r2SCAN+rVV10 run on Rb3NpSb2Te6 [C2/m] finished: electron DOS effective mass = 1.0 m_0, NC (300 K) = 2.6e+19 cm⁻³, energy separation to the next conduction band of the same spin = 0.13 eV, mh* = 43 m_0, m*_DOS,h = 13 m_0, Nv at 300 K = 1.1e+21 cm⁻³
r2SCAN + spin-orbit coupling run on C28H18N4O2 [P-1, no. 2] finished: VB spin splitting = 0.00 meV, linear-in-k valence-band spin-splitting parameter = 0.00 eV Å, conduction-band spin splitting = 0.00 meV, conduction band spin splitting parameter αc = 0.00 eV Å
r2SCAN run on Mg14ZrAl [Amm2] (remark: metallic, and in good metals electrons carry most of the heat) finished: B/G ratio = 2.28, longitudinal sound velocity vL = 5.78 km/s, transverse speed of sound = 3.04 km/s, average acoustic velocity = 3.40 km/s, characteristic Debye temperature Θ = 362 K, minimum lattice thermal conductivity κ_min = 0.84 W m⁻¹ K⁻¹
r2SCAN run on Al2NiTb [Cmcm, no. 63] finished: nearest-neighbour bond length d(Ni–Al) = 2.44 angstrom, nearest-neighbour bond length d(Tb–Ni) = 2.84 angstrom
r2SCAN shifted to the HSE06 gap run on calcium metavanadate [C222, no. 21] finished: refractive index for 589 nm light polarised parallel to the a-axis = 2.15, nb(589 nm) = 2.06, nc(589 nm) = 2.07
r2SCAN run on Fe2Sc2B2C [C2/m, no. 12] finished: plasma frequency = 3.07 eV, Fermi velocity vF (rms) = 3.33 ×10⁵ m/s, ρ·λ = 18.5 ×10⁻¹⁶ Ω m², lowest plasma frequency ωp = 1.48 eV, Drude plasma energy (maximum over directions) = 4.29 eV, best-axis ρλ = 10.4 ×10⁻¹⁶ Ω m²
r2SCAN run on Nb3HfB4 [Pmm2, no. 25] finished: average Bader charge of Hf = 1.48 e, average Bader charge of Nb = 1.01 e, average Bader charge of B = -1.13 e
r2SCAN run on Mg3Pt2Zn2 [C2/m] finished: perceptual lightness L* = 88, colour parameter a* = -6, b* coordinate in CIELAB colour space = 43, colour coordinate C* (CIELAB) = 43